Calculated properties

With HSE06 ΔSCF on r²SCAN geometries, we obtain for an O atom (neighbours Ga at 1.91 Å (which has 4 O), In at 2.18 Å (5 O), In at 2.22 Å (6 O), In at 2.23 Å (6 O)) in low-density a-InGaZnO₄ model with ρ = 5.24 g·cm⁻³ (defect-free, quenched sample 8) (remark: not checked against measurements; a learned potential made the glass) an O 1s core-level binding energy shift relative to the O average in the defect-free film of 0.52 eV.